formula	symmetry	system	method	remark	result
monoclinic HfO2	P2_1/c	complex of a niobium atom occupying a hafnium lattice site and a nitrogen atom occupying an oxygen lattice site, charge-state-specific ground-state geometry	DD-r2SCAN	not checked against measurements	lowest principal elastic dipole moment at charge 0 (positive sign: defect expands the lattice) -5.6 eV; middle principal value of the elastic dipole tensor Pij at q = 0 (positive = expands the crystal) -2.8 eV; elastic dipole tensor, max. principal value (q = 0, > 0 for expansion) -1.3 eV
V2AlC	P6_3/mmc	nickel atom occupying a carbon lattice site	optB86b-vdW on r2SCAN geometries	not checked against measurements	defect formation energy of dissolved Ni, carbon chemical potential from diamond, Ni from its bulk 4.63 eV
a free-standing (101) film of 5 cation layers cut from tetragonal (P42/nmc) Hf0.5Zr0.5O2	-	indexed on a 3.6 × 3.6 × 5.2 Å cell, Hf and Zr in alternate planes, with 4 HF taken up on each face per 45 Å² cell	PBEsol on r2SCAN+rVV10 geometries	not checked against measurements; the bare film is only metastable; it may have no barrier to the lower form; only metastable	adsorption energy per HF relative to the bare film (negative if favorable) -1.496 eV
the reaction WO2Cl2* → WO2Cl* + Cl* on Si-terminated tetragonal WSi2(112) precovered with 8.0 Cl per nm²	-	1.24 nm² cell	harmonic transition-state theory on optB88-vdW//rev-vdW-DF2	the same calculation in rev-vdW-DF2 missed its lab check on clean surfaces' barriers; the layer has a lower arrangement that the search missed; the saddle has no imaginary mode on a rigid slab; the surface itself rearranges; the layer rearranges into a higher form than its reference, and a lower one may exist; may include a further rebuilding of the surface; may be too fast, as any rise to the separated fragments isn't counted	common logarithm of the reaction probability per surface collision from the gas phase at 300 °C, layer blocking not included -3.1